Simulation summary

Calculations on the reaction O-Ga(NMe2)2* + NH3 → O-Ga(NH2)(NMe2)* + HNMe2 (co-reactant's ligand exchange; following O-H* + Ga(NMe2)3 → O-Ga(NMe2)2* + HNMe2; the grafted Ga is bonded to one O and one OH of the surface) on α-cristobalite SiO$_{2}$(101) slab with 4.9 single Si–OH groups per square nanometer of surface (calculated in a cell of 1.63 square nanometers) with HSE06-D3(BJ)//r2SCAN+rVV10 with a CCSD(T) cluster correction (remark: r2SCAN+rVV10 missed its lab check on barriers; a barrierless path may exist; a higher saddle may lie on the way; the saddle covers only a later part of the step; the saddle covers only part of the step) yield a backward activation energy from the adsorbed product complex of 0.23 eV.